Q: What does BEEF-vdW give for the (100) surface of MgCd4Se5 (I-4, No. 82) (d_slab = 9.6 Å)?
A: The E_vac − E_VBM is 5.75 eV.

Task: estimate the rev-vdW-DF2 result for neutral Va_{Al} (next to 8 Al, 3 Ti and 1 W) in TiWAl6 (C2/m, No. 12) (simulation box of 24 atoms).
Answer: D(E) averaged from about 0.4 eV below to about 0.4 eV above E_F 0.405 states/eV per atom

Task: estimate the r2SCAN result for Cu4ScInAl2S4Se4 (C2, No. 5).
Answer: formation energy from the elements -0.89 eV/atom

Q: What does r2SCAN give for neutral Va_{O} in A-site-ordered perovskite LaFe4Cu3O12 (simulation box of 40 atoms) (remark: doubtful)?
A: The D(E) averaged from about 0.4 eV below to about 0.4 eV above E_F is 0.205 states/eV per atom, the spin polarization near E_F is 13.71 %, the net spin magnetisation per cell is 29.94 μB and the maximum atom-resolved spin moment is 3.695 μB.

Q: What does LDA give for Ti_{Bi} in Bi2Ge3O9 (P63/m, No. 176) (1 out of 4)?
A: The net spin magnetisation per cell is 1 μB and the maximum atom-resolved spin moment is 0.687 μB.

Q: What does HSE06+D3 give for an atomically thin sheet of TaS2H (R3m, No. 160) (1 ML)?
A: The cleavage energy is 0.32 J/m².

Task: estimate the PBEsol result for the (100) surface of ScRhAu2 (I-4m2, No. 119) (d_slab = 8.1 Å).
Answer: D(E) averaged from about 0.2 eV below to about 0.2 eV above E_F 0.465 states/eV per atom

Task: estimate the LDA result for the (110) surface of Nb2WMo (Fm-3m, No. 225) (d_slab = 9.0 Å).
Answer: D(E) averaged from about 0.2 eV below to about 0.2 eV above E_F 0.909 states/eV per atom

Task: estimate the vdW-DF-C09 result for neutral Ir_{i} in Sr2IrPt3Al4 (P-4m2, No. 115) (simulation box of 30 atoms) (remark: doubtful: a label or description may not fit the structure that was computed).
Answer: D(E) averaged from about 0.4 eV below to about 0.4 eV above E_F 0.440 states/eV per atom

Task: estimate the r2SCAN result for the (10-10) surface of Y3NiGa3Si2 (P-62m, No. 189) (d_slab = 11.8 Å).
Answer: vacuum work function 3.09 eV

Task: estimate the PBEsol result for Mn_{Fe} in Fe2TlS2 (I4/mmm, No. 139) (1 out of 10).
Answer: D(E) averaged from about 0.4 eV below to about 0.4 eV above E_F 0.420 states/eV per atom

Task: estimate the LDA result for Y_{Sc} in MgScNO (P4/mmm, No. 123) (1 out of 8) (remark: doubtful: it includes the strain energy of another functional's geometry).
Answer: substitutional energy 1.13 eV

Q: What does r2SCAN+SOC give for the (001) surface of SrCa2Ir (Cmcm, No. 63) (d_slab = 4.6 Å) (remark: doubtful: it includes the strain energy of another functional's geometry)?
A: The E_surf is 0.53 J/m².

Task: estimate the r2SCAN+rVV10 result for Pd_{Mn} in L12 MnPt3 (1 out of 8) (remark: doubtful).
Answer: substitutional energy 2.07 eV

Q: What does PBEsol give for neutral Ga_{In} (site 1 of 4) in In4GaAs5 (Cm, No. 8) (30 atoms per supercell, pure elements as reference)?
A: The defect formation energy is -0.18 eV.

Q: What does r2SCAN give for NaCdP (F-43m, No. 216)?
A: The polycrystalline longitudinal elastic wave velocity v_l is 4.650 km/s, the transverse wave speed c_T in a polycrystalline solid is 2.689 km/s and the θ_D from elastic constants is 319.0 K.

Q: What does PBEsol give for S_{N} (next to 6 Mo) in TiMo3N4 (P63/mmc, No. 194) (1 out of 16)?
A: The D(E) averaged from about 0.4 eV below to about 0.4 eV above E_F is 0.482 states/eV per atom.

Task: estimate the WC result for Au2Rh2Ge2Se5S3 (Cm, No. 8) (remark: doubtful: it includes the strain energy of another functional's geometry).
Answer: formation energy from the elements -0.30 eV/atom

Q: What does PET-OMat-S (machine-learned potential) give for Cu5AuSn2 (Amm2)?
A: The bulk elastic modulus is 101 GPa.

Q: What does MACE-MPA-0 (machine-learned potential) give for HfTi3Bi2P2 (P3m1)?
A: The average volume per atom is 19.4 A^3/atom.

Task: estimate the HSE06 result for the (101) surface of Fe4CoGa (P4/mmm) (10.8 Å film).
Answer: net spin moment 2.24 μB per atom

Task: estimate the PBEsol result for neutral Ta_{Al} in TaFe2Al (P4/mmm, No. 123) (32 atoms per supercell, pure elements as reference) (remark: doubtful).
Answer: defect formation energy 0.97 eV

Q: What does PBEsol give for the (101) surface of NdFe2Si2 (I4/mmm) (3.7 Å film)?
A: The calculated energy gap is 0.00 eV.

Q: What does PBEsol give for the (11-20) surface of Ag3Cu (R-3m, No. 166) (d_slab = 5.6 Å)?
A: The E_surf is 1.25 J/m².